Task: estimate the RPBE at r2SCAN's lattice result for the H–Ti complex (H(i)–Ti(Si)) in beta-Si3N4 (charge 0, Cs symmetry, local vibrational mode: the highest of 3, mainly a stretch of N-H).
Answer: harmonic frequency 3267 cm-1

Q: What does r2SCAN+rVV10 give for the band of the bend of SiH bonded to three Si (2 modes per cell) at the reacting site after the step SiH4(g) → SiH3* + H* (at neighbouring atoms of two dimers in one row (bare Si and bare Ge)) on clean (2 × 1) Si(001) surface (cell area 2.4 nm²) (remark: the product may have lower forms)?
A: The harmonic vibrational frequency (intensity-weighted average) is 623 cm-1 and the harmonic wavenumber with deuterium substituted for hydrogen is 458 cm-1.

Q: What does PBEsol at r2SCAN's lattice give for the Sr–C complex (SrHf–CO) in monoclinic HfO2 (No. 14) (charge +2, at a 3-fold site of O, C1 symmetry, local vibrational mode: the highest of 3, mainly a stretch of O-C) (remark: its lab check passed, but had no case like this)?
A: The harmonic frequency is 1290 cm-1.

Task: estimate the rev-vdW-DF2 result for the band of the bend of OH bonded to two Al (the 4th highest in wavenumber of 4 such; 3 modes per cell) at the reacting site after the step O-H* + Hf(MeCp)2Me(OMe) → O-Hf(MeCp)2(OMe)* + CH4 on hydroxylated α-Al2O3(0001) with a bridging OH density of 15.3 nm⁻² (cell area 1.4 nm²) (remark: such values missed their lab check in r2SCAN+rVV10; the product may have lower forms; less sure, as it couples to atoms that were held).
Answer: harmonic vibrational frequency (intensity-weighted average) 613 cm-1